{"formula": "ordered AlTe₀.₂₅Se₀.₂₅S₀.₅", "sg": "P3m1, no. 156", "xc": "r²SCAN+D4", "calculated band gap [eV]": 0.58}
{"formula": "NbMoAs₄", "sg": "Cm, no. 8", "case": "-1.2% strain applied along the [010] axis", "xc": "GGA-PBEsol", "average DOS within approximately ±0.2 eV of the Fermi level [states/eV per atom]": 0.454, "energy relative to the unstrained structure [meV/atom]": 1.045, "uniaxial stress (+ tensile, − compressive) [GPa]": -2.022}
{"formula": "Fe6CoNi5", "sg": "P4/mmm", "xc": "GGA-PBEsol", "volume [Å³/atom]": 10.8}
{"formula": "In6P2AsSb3", "sg": "Pmm2", "xc": "PET-OMAD-S (machine-learned potential)", "ΔE_f [eV atom⁻¹]": -0.11}
{"formula": "TiO₂", "sg": "P4₂/nmc, no. 137", "case": "using the HfO₂ cell parameters", "experiment": "unstrained TiO2 (anatase, I41/amd): electron mass = 1 m_e (approximate)", "xc": "PBEsol+U", "electron effective mass m* [m₀]": 0.79}
{"formula": "Ta₃TiSi₄", "sg": "Pm-3m, no. 221", "xc": "GGA-PBE", "average DOS within approximately ±0.2 eV of the Fermi level [states/eV per atom]": 0.607}
{"formula": "In₂GaN₃", "sg": "Cm, no. 8", "xc": "GFN1-xTB (tight binding)", "E − E(Imm2 ordering) [meV/atom]": 12.04}
{"formula": "ordered CdS₀.₅Se₀.₅", "sg": "R-3m, no. 166", "xc": "TPSS", "ΔE_f [eV atom⁻¹]": -0.52}
{"formula": "InBiSTe2", "case": "sheet", "xc": "DFT-LDA", "remark": "doubtful", "electron affinity (EA) [eV]": 5.69}
{"formula": "Hg₃GaN", "sg": "Pm-3m, no. 221", "xc": "SevenNet-0 (machine-learned potential)", "volume [Å³/atom]": 22.3}
{"formula": "ordered Mg₀.₅Zn₀.₅O", "sg": "P3m1, no. 156", "case": "under an applied pressure of 1.5 GPa", "xc": "PBEsol+U", "volume [Å³/atom]": 11.8}
{"formula": "TaNb₂N₃", "sg": "Amm2, no. 38", "case": "+1.5% strain applied along the [010] axis", "xc": "GGA-PBEsol", "longest N–X distance (X = first-shell neighbor) [Å]": 2.232, "⟨ε_⊥⟩ [%]": -0.346}
{"formula": "W3SnS4Te4", "sg": "P3m1", "xc": "r²SCAN+D3(BJ)", "ΔE_f [eV atom⁻¹]": -0.34}
{"formula": "Pb₂CGe", "sg": "P3m1, no. 156", "xc": "GGA-PBEsol", "remark": "doubtful", "mean magnitude of the group velocity on the Fermi surface [10⁵ m/s]": 4.199}
{"formula": "cubic Laves phase ScAl₂", "case": "under an applied pressure of 5 GPa", "xc": "GGA-PBEsol", "lowest zone-center optical phonon frequency (negative if imaginary) [1/cm]": 168.7}
{"formula": "CuPt₂FeO₄", "sg": "C2/m, no. 12", "xc": "GGA-PBE", "total magnetic moment per atom [μ_B/atom]": 0.14}